Computed values

A copper-for-ruthenium substitution (4-fold site) in Y3Ru3Ga8 (C2/m, #12) (1 in every 6 substituted) was studied in PBEsol, where its ΔE_sub equals 0.08 eV.
A (001)-oriented surface of KAs (P2_12_12_1, #19) (film 11.5 angstroms in thickness) was studied in PBEsol, where its CBM depth below vacuum equals 1.14 eV.
As substituting for P in a sheet of GeP (1 in 18) was studied in PBEsol, where its ΔE_sub equals 0.03 eV.
Within r2SCAN, the (10-10) surface of Ca3RhGa3Ge2 (P-62m) (5.9 Å film) is found to have a ⟨d_NN⟩ of 2.737 Å, a separation of the film's two opposite outermost atomic planes of 5.018 Å and a shortest interatomic contact of 2.612 Å.
Ti6Pt7Al16 (Fm-3m, #225) was studied in r2SCAN, where its lattice constant a equals 12.16 Å.
A neutral lithium interstitial in GaAlTeSe (P3m1, #156) (48-site supercell, all Δμ = 0 relative to the elemental phases) was studied in optB88-vdW (remark: doubtful: it includes the strain energy of another functional's geometry), where its energy of formation equals -0.12 eV.
As measured, undoped GeS2 (amorphous) has an optical gap of 3.07 eV. Li substituting for Ge (site 1 of 2) in GeS2 (Fdd2) (1 in 12) was studied in PBEsol (remark: doubtful: this method may have relaxed the cell to another structure than the given one), where its calculated largest E_g near the Fermi energy equals 1.847 eV.
Within r2SCAN, W4MoN5 (P-6m2, #187) is found to have a lattice constant a of 2.858 Å and a unit cell dimension c of 14.47 Å.
Within r2SCAN+D3(BJ), a neutral O interstitial in SrAg4Ge2 (P2/m) (28-atom cell) is found to have a D(E) averaged from about 0.4 eV below to about 0.4 eV above E_F of 0.320 states/eV per atom.
Within MS1, a (100)-oriented surface of Ti5IrGa2 (I4/mmm, #139) (film 6.8 angstroms in thickness) (remark: doubtful: it includes the strain energy of another functional's geometry) is found to have a specific surface energy of 1.98 J m-2.
A tantalum-for-germanium substitution in ilmenite-type zinc metagermanate (R-3, #148) (1 in every 8 substituted) was studied in PBEsol, where its calculated largest E_g near the Fermi energy equals 2.340 eV and its calculated energy separation between the highest filled and lowest empty states equals 0.000 eV.
A tungsten-for-titanium substitution in Zr5Ti2N7 (R-3m, #166) (16.7% W doping) was studied in SCAN+rVV10, where its D(E) averaged from about 0.4 eV below to about 0.4 eV above E_F equals 0.355 states/eV per atom.